Simulation summary

Formula & Method & Result \\
\hline
oxygen adlayer on an Os(0001) slab strained by -2% & the mean of r²SCAN and BEEF-vdW & adsorption energy of atomic oxygen at 1/4 monolayer coverage -2.40 eV; differential O adsorption energy from 1/4 to 1/2 ML -1.99 eV; adsorption-induced work-function shift ΔΦ at θ = 1/4 ML 0.05 eV; O–surface stretching frequency at 1/4 ML 527 1/cm; energy of interchanging the first and second layers of the O-covered surface 0.00 eV/atom \\
-2.5%-strained Mo(1 ML)/Pt(111) surface with adsorbed oxygen & r²SCAN (VASP) & adsorption energy of atomic oxygen at 1/4 monolayer coverage -4.15 eV; differential O adsorption energy from 1/4 to 1/2 ML -4.15 eV \\
oxygen on a monolayer of Al on Ag(111) & the mean of r²SCAN and BEEF-vdW & adsorption energy of atomic oxygen at 1/4 monolayer coverage -4.47 eV; differential O adsorption energy from 1/4 to 1/2 ML -4.57 eV; differential E$_{ad}$ of O (θ from 1/2 to 1 ML) -5.50 eV; adsorption-induced work-function shift ΔΦ at θ = 1/4 ML -0.18 eV; O–surface stretching frequency at 1/4 ML 333 1/cm; energy of interchanging the first and second layers of the O-covered surface 2.1 eV/atom \\
O* on the Rh(111)-supported Ni monolayer & r²SCAN (our DFT code) & adsorption energy of atomic oxygen at 1/4 monolayer coverage -2.87 eV; differential O adsorption energy from 1/4 to 1/2 ML -2.26 eV; differential E$_{ad}$ of O (θ from 1/2 to 1 ML) -1.12 eV; adsorption-induced work-function shift ΔΦ at θ = 1/4 ML 0.51 eV; O–surface stretching frequency at 1/4 ML 385 1/cm \\